tetragonal FeNi5W2 (space group I4/mmm)
functional: MACE-MPA-0 (machine-learned potential)
formation energy: 0.0 eV/atom

(110)-oriented tetragonal RuZr4 surface (space group I4/m), 11.0 Å film
functional: rev-vdW-DF2
density of states within about 0.2 eV of the Fermi level: 1.063 states/eV per atom

Al3Pt2, (11-20) thin film, about 8 Å thick, with Ga for the outermost Al
functional: DFT (PBEsol)
work function: 4.8 eV

Cu2VSe4 (space group P-42m)
functional: vdW-DF
density of states within about 0.4 eV of the Fermi level: 0.634 states/eV per atom

monoclinic WO3 (space group P21/c)
functional: DFT (PBEsol)
formation energy: -2.2 eV/atom
measured: formation enthalpy -842.7 kJ/mol (monoclinic, 298 K)

tetragonal AlCoNb (space group I4mm), Ta replacing Nb, 1 in 9
functional: HSE06 hybrid DFT
remark: doubtful
substitution energy: 0.1 eV

monoclinic CsCu2Sc3Te6 (space group C2/m), neutral Cu vacancy defect, 36-atom cell
functional: HSE06 hybrid DFT
computed widest gap near the Fermi level: 0.810 eV
computed gap between filled and empty levels: 0.000 eV

orthorhombic Fe4O11Sr4 (space group Cmmm), S replacing O (site 1 of 3), 1 in 22
functional: r2SCAN meta-GGA
remark: not the ground state
density of states within about 0.4 eV of the Fermi level: 0.137 states/eV per atom
spin polarisation near the Fermi level: -46.10 %
net spin moment of the cell: 33.69 μB
largest spin moment on one atom: 3.898 μB

trigonal C3Nb4TaV (space group P3m1), O replacing C (next to 3 Nb and 3 V), 1 in 12
functional: BEEF-vdW
substitution energy: -2.2 eV

Mg2Rh5GaB2 (space group P4/mbm), Cl substituting for B, 1 in 8
functional: HISS
density of states within about 0.4 eV of the Fermi level: 0.180 states/eV per atom

CuAsO4 (space group C2/c)
functional: r2SCAN meta-GGA
formation energy: -1.0 eV/atom

In2TiO3 (space group Pnma), (100) surface, 17.9 Å film
functional: vdW-DF-cx
remark: doubtful: it includes the strain energy of another functional's geometry
surface energy: 0.5 J/m2

orthorhombic potassium calcium chloride (KCaCl3) (space group Cmcm), neutral Cl vacancy defect (site 1 of 2), 30-atom cell
functional: DFT (PBEsol)
net spin moment of the cell: 1 μB
largest spin moment on one atom: 0.059 μB

(101)-oriented tetragonal Al4HfTi2 surface (space group I4/mmm), 8.3 Å film
functional: DFT-LDA
remark: doubtful: it includes the strain energy of another functional's geometry
surface energy: 1.9 J/m2

(010)-oriented orthorhombic ordered Ta0.5Nb1.5C surface (space group Pmn21), 10.9 Å film
functional: r2SCAN meta-GGA
density of states within about 0.2 eV of the Fermi level: 0.556 states/eV per atom

MnFePtNi3 (space group P4mm)
functional: MACE-MPA-0 (machine-learned potential)
shear modulus (Hill average): 74.98 GPa
Young's modulus (Hill average): 196.2 GPa
elastic constant C11: 279.6 GPa
elastic constant C12: 60.62 GPa
elastic constant C13: 156.6 GPa
elastic constant C33: 250.3 GPa

YV4Cu3O12 (space group Im-3), neutral Cu vacancy, 40-atom cell
functional: r2SCAN meta-GGA
remark: doubtful
density of states within about 0.4 eV of the Fermi level: 0.285 states/eV per atom
spin polarisation near the Fermi level: 96.75 %
net spin moment of the cell: 3 μB
largest spin moment on one atom: 0.771 μB

(311)-oriented cubic TaW surface (space group Fd-3m), 5.8 Å film
functional: HISS
density of states within about 0.2 eV of the Fermi level: 0.687 states/eV per atom

(010)-oriented C54 Al2Ru surface, 12.0 Å film
functional: r2SCAN+rVV10
work function: 4.9 eV

AgRhSr4, (010) thin film, about 14 Å thick (on the ordered crystal's own axes)
functional: HSE06 hybrid DFT
computed band gap: 0.0 eV

YRh4Ge2 (space group P42/mnm), Cu substituting for Rh, 1 in 16
functional: DFT (PBEsol)
substitution energy: 0.5 eV

tetragonal Cl4Cs2Yb (space group I4/mmm), neutral Cl vacancy defect (next to 1 Yb), 35-atom cell
functional: DFT (PBEsol)
largest shift of a host atom: 0.106 Å

(110)-oriented cubic Cl6Cs2Mn surface (space group Fm-3m), 7.2 Å film
functional: r2SCAN meta-GGA
largest spin moment on one atom: 2.991 μB

monoclinic scandium(III) telluride (Sc2Te3) (space group C2/m), (010) surface plane, 18.2 Å film
functional: r2SCAN+SOC
remark: doubtful: it includes the strain energy of another functional's geometry
surface energy: 0.4 J/m2

Si7C5Ge2 (space group Imm2), neutral Si vacancy (site 3 of 4), 28-atom cell
functional: HSE06 hybrid DFT
density of states within about 0.4 eV of the Fermi level: 0.123 states/eV per atom

tetragonal BrClO8Sb4Yb2 (space group I4/mmm)
functional: HSE06 hybrid DFT
remark: 4f levels left out
computed band gap: 0.0 eV

triclinic Cs2GeSe4 (space group P-1), neutral Ge vacancy defect, 28-atom cell, from the pure elements
functional: WC
remark: doubtful: it includes the strain energy of another functional's geometry
formation energy: 1.9 eV

(001)-oriented orthorhombic F8LaSr2 surface (space group Immm), 6.1 Å film
functional: HSE06 hybrid DFT
remark: doubtful: it includes the strain energy of another functional's geometry
surface energy: 0.7 J/m2

orthorhombic AlMg5Pt6 (space group Immm), neutral Pt-on-Mg antisite defect (site 2 of 3), 24-atom cell, from the pure elements
functional: r2SCAN meta-GGA
formation energy: 1.5 eV

orthorhombic Ge4HfNb4Ti2Zr (space group Amm2)
functional: BEEF-vdW
remark: doubtful: it includes the strain energy of another functional's geometry
energy of mixing from HfTiNb2Ge2 and ZrTiNb2Ge2 in the I4mm structure: 0.221 meV/atom

BiSeO (space group I4/mmm), F substituting for O, 1 in 10
functional: HSE06 hybrid DFT
computed widest gap near the Fermi level: 0.959 eV
computed gap between filled and empty levels: 0.000 eV

cubic Ba6O8Ti (space group Fm-3m)
functional: SevenNet-l3i5+D3(BJ) (machine-learned potential)
bulk modulus: 76 GPa